Calculated properties

At the MVS level, Fe2CoPd8 [C2/m] shows a magnetic moment per atom of 1.0 μB/atom.
According to DFT-LDA, uranium diarsenide [Pnma, orthorhombic] has a magnetic moment per atom of 0.6 μB/atom.
At the hybrid DFT (HSE06) level, the (0 1 0) Na<sub>2</sub>Cu<sub>2</sub>CrTe<sub>4</sub> surface [C2/m, monoclinic] (7.9 Å film) shows a magnetic moment per atom of 0.3 μB/atom.
At the vdW-DF-C09 level, TiCr<sub>3</sub>CuTe<sub>8</sub> [R3m, rhombohedral] shows a magnetic moment per atom of 0.6 μB/atom.
At the DFT (r2SCAN) level, Sr2Bi2NiTe2O12 [R-3] shows a magnetic moment per atom of 0.1 μB/atom.
According to DFT (PBEsol), the (001) surface of FePd3Au [C2/c] (6.7 Å film) has a magnetic moment per atom of 0.8 μB/atom.
At the DFT (PBEsol) level, Fe<sub>4</sub>NiPt<sub>5</sub>Cu<sub>2</sub> [I4/mmm, tetragonal] shows a magnetic moment per atom of 1.1 μB/atom.
At the optPBE-vdW level, the (100) surface of PuOBr [P4/nmm] (10.1 Å film) shows a magnetic moment per atom of 1.7 μB/atom.